Computed values

According to PBE, Ni6GaBi (Pmm2) (biaxially strained by +4.5% in the (010) plane) has a unit cell dimension a of 4.419 Å, a unit cell dimension b of 5.155 Å, a lattice parameter c of 4.710 Å, a mass per unit volume of 9.764 g/cm3, a ⟨dNN⟩ of 2.512 Å and a minimum first-shell distance around Ni of 2.439 Å.
According to LDA, Pt2NiCd (C2/m) (biaxially strained by +0.5% in the (010) plane) has a unit cell dimension a of 9.102 Å, a unit cell dimension b of 2.756 Å, a lattice parameter c of 4.739 Å, a mass per unit volume of 16.04 g/cm3, a ⟨dNN⟩ of 2.661 Å and a minimum first-shell distance around Pt of 2.635 Å.
At the PBE+D3(BJ) level, LiInPCl (R3m) (under an applied pressure of 8 GPa) shows a unit cell dimension a of 3.803 Å, a lattice parameter c of 17.14 Å, a mass per unit volume of 4.366 g/cm3, a ⟨dNN⟩ of 2.469 Å, a minimum first-shell distance around Cl of 2.488 Å and a distance from chlorine to the furthest atom in its first coordination sphere of 2.488 Å.
According to PBEsol, Co4HfZrSi4 (Cmmm) has a unit cell dimension a of 5.228 Å, a unit cell dimension b of 9.552 Å, a lattice parameter c of 5.228 Å, a mass per unit volume of 7.858 g/cm3, a ⟨dNN⟩ of 2.346 Å and a minimum first-shell distance around Co of 2.217 Å.